DFT results

ordered Hf0.5Zr0.5O2 in No. 7, (Si_{Hf} + Ga_{Hf}) complex, polar orthorhombic phase, Hf and Zr in alternate (001) planes, charge 0, spin 1/2, about C1 symmetry, nucleus: Zr with 7 O at 2.04 to 2.33 Å, 3.45 Å from the atom with the most spin; r2SCAN on HSE06 geometries (remark: a lower, rearranged state exists; the isotropic part lacks core polarization; in a test radical the isotropic part was over 25% off the all-electron value); axial ⁹¹Zr hyperfine coupling b (A∥ = a + 2b) 0.20 MHz
amorphous Ga-Zn-O with Ga:Zn = 1:5, O atom (neighbours Ga at 1.84 Å (which has 4 O), Zn at 1.94 Å (4 O), Zn at 2.08 Å (5 O), Zn at 2.32 Å (5 O)), pristine, quenched model 3, 1 eV broadening, energies calibrated against the measured ZnO peak; r2SCAN with a full core hole (remark: such values missed their lab check; a learned potential made the glass); onset of the O K-edge absorption (where the cross-section reaches 0.25 Mb) 531.97 eV; centroid of the O K-edge absorption (over 528 to 548 eV) 538.40 eV; peak energy of the O K-edge absorption (1st of 2 peaks) 534.6 eV; peak energy of the O K-edge absorption (2nd of 2 peaks) 538.8 eV
SiO2(101) (α-cristobalite, 4.9 single silanols/nm²), band of the O-H stretch of OH bonded to Si (one mode per cell) at the reacting site after the step O-H* + SiMe3(OEt) → O-SiMe2(OEt)* + CH4, lateral cell size 1.6 nm²; PBEsol (remark: not checked against measurements; the product may have lower forms); infrared intensity (per cell, field normal to the surface) 0.5 km/mol
a-InGaZnO4 (6.9 OH/nm²), band of the bend of OH bonded to In and Zr (the higher in wavenumber of 2 such; one mode per cell) at the reacting site before the step O-ZrCl3* + H2O → O-ZrCl2(OH)* + HCl (earlier: ZrCl4 binds at O-H and loses Cl as HCl), lateral cell size 1.2 nm²; rev-vdW-DF2 (remark: such values missed their lab check in r2SCAN+rVV10; one small patch, and a learned potential made the glass; other bonds also changed, which the equation doesn't show); harmonic wavenumber 1186 cm-1
m-zirconium oxide, (Cl_{O} + C_{O}) complex, charge -2, spin 1/2, on the O site with 4 Zr at a mean 2.21 Å and the O site with 3 Zr at a mean 2.09 Å, about C1 symmetry, nucleus: Zr with 7 O at 2.06 to 2.29 Å, 5.55 Å from the atom with the most spin; HSE06 (remark: hardly checked against measurements for such a metal; much of the isotropic part may be the PAW potential's error; the isotropic part is numerically unsure by about 3 MHz; the orbital term is left out, and may be large; the isotropic part lacks core polarization); principal ⁹¹Zr hyperfine value (smallest in size) -4.64 MHz; principal ⁹¹Zr hyperfine value (middle in size) -5.45 MHz; principal ⁹¹Zr hyperfine value (largest in size) -5.78 MHz
B1-phase GaN with Be occupying 8.33% and Ti occupying 8.33% of cation sites, cell and ions relaxed to zero stress, single Ga40Be4Ti4N48 SQS cell; HSE06 on r2SCAN+rVV10 geometries (remark: the same calculation in r2SCAN+rVV10 missed its lab check); energy relative to the wurtzite phase 795.4 meV per formula unit
polar orthorhombic (Pca21) Hf0.5Zr0.5O2 with Sc on 6.25% of the cation sites and H on 3.12% of the anion sites, stress-free, one quasi-random Hf15Zr15Sc2O62H2 cell, uniform polarization reversal with the polar and spacer layers swapping roles; PBEsol (remark: not checked against measurements); energy of the reversed state relative to the start, with the dopants left in place 18.9 meV per formula unit; spontaneous polarization (half the charge switched along c) 52.8 μC/cm²
SiH2Cl2* → SiHCl2* + H* on CoSi2(111), Si-terminated, 3.4 acac nm⁻² precoverage, 1.49 nm² cell, acac: acetylacetonate; harmonic transition-state theory on r2SCAN+rVV10//rev-vdW-DF2 (remark: the same calculation in rev-vdW-DF2 missed its lab check on clean surfaces' barriers; the surface itself rearranges; the layer rearranges into a lower form than its reference; an adsorbed state may be short-lived; the layer has a lower arrangement that the search missed; counts from the reactant's rearranged layer; the top may be too high, as its layer is in a higher form than the reactant's); log10 of the forward rate constant in s⁻¹ (200 °C) -8.9; log10 of the forward rate constant in s⁻¹ (300 °C) -5.2; log10 of the forward rate constant in s⁻¹ (400 °C) -2.6